Calculated properties

PET-OMAD-S (machine-learned potential) gives TaWGe2Si2 [C2/m, no. 12] a formation energy of -0.28 eV per atom.